Calculated properties

formula; system; theory; remark; outward kinetic energy left to the BrAl once it has escaped (estimated after a recoil of 3.392 eV) [eV]; outward kinetic energy left to the BrAl once it has escaped (estimated after a recoil of 3.579 eV) [eV]; outward kinetic energy left to the BrAl once it has escaped (estimated after a recoil of 4.678 eV) [eV]; outward kinetic energy left to the BrAl once it has escaped (estimated after a recoil of 5.011 eV) [eV]
surface obtained by adding 1.1 Br atoms per nm² to bare Al(110); recoil ejection of Br from the surface, bromine at the very top of the slab, attached through 1 Br–Al bond, recoiling perpendicularly outward, 0 K, 0.90 nm² cell; r²SCAN molecular dynamics; not checked against measurements; 0.06; 0.16; 0.75; 0.63